First-principles data

[r²SCAN] PtMoSe3Te [No. 156]: electronic DOS in a window of about ±0.2 eV centered on the Fermi energy = 0.540 states/eV per atom